formula	symmetry	system	theory	remark	substitution energy [eV]
InAl2	P-3m1	Ga substituting for Al, 1 in 18	AM05	doubtful: it includes the strain energy of another functional's geometry	-0.10